Q: What does vdW-DF2 give for MgCp2 adsorbed on bare TiN(100) (molecular adsorbate, areal density 0.86 nm⁻²) (remark: partly dissociated, with a bond stretched by over 18%)?
A: The shortest bond from adsorbate Mg to surface N is 2.13 Å.